DFT results

hydroxylated α-cristobalite SiO2(101) (single silanols, 4.9 OH/nm²), band of the bend of OH bonded to Si (mixed with the Si-O stretch of OH bonded to Si; motion of the slab's own bonds; the 3rd highest in wavenumber of 3 such; 2 modes per cell) at the reacting site before the step Hf-O-H* + ZrCl4 → Hf-O-ZrCl3* + HCl (earlier: HfCl4 binds at O-H and loses Cl as HCl, then H2O replaces the grafted group's Cl with OH, releasing HCl (three times)), 1.6 nm² cell by PBEsol (remark: not checked against measurements) → infrared intensity (per cell, field normal to the surface) 29 km/mol
H-passivated Si(100)-2×1 surface made up of H–Si–Si–H dimers, band of the Si-H stretch of SiH bonded to three Si (the higher in wavenumber of 2 such; one mode per cell) at the reacting site after the step Si-H* + Hf(NEt2)4 → Si-Hf(NEt2)3* + HNEt2, 1.2 nm² cell by rev-vdW-DF2 (remark: not checked against measurements; the product may have lower forms) → infrared intensity (per cell, field normal to the surface) 11 km/mol